Simulation summary

Task: estimate the HSE03 result for an isolated sheet of Zr2Hf4Se11S (remark: doubtful: it includes the strain energy of another functional's geometry).
Answer: ΔE_mix vs. isostructural 2D Hf2ZrS6 and 2D Hf2ZrSe6 -0.461 meV per atom